Computed values

According to r²SCAN+U, RhFeO₃ in R3m has a volumetric mass density of 6.39 g/cc and an E_hull (compound itself excluded from the hull) of 29 meV per atom.
At the r²SCAN level, PtRhTa in Pnma shows a volumetric mass density of 17.12 g/cc, a cohesion energy of 7.03 eV atom⁻¹ and a density of states at the Fermi level of 0.62 per eV per atom.
According to r²SCAN+U, NiCs₃GeO₅ in P1̄ has a volumetric mass density of 4.50 g/cc and an E_hull (compound itself excluded from the hull) of 40 meV per atom.
According to rev-vdW-DF2, Bi₂Po₃ in R3̄m has a volumetric mass density of 9.36 g/cc and a density of states at the Fermi level of 0.00 per eV per atom.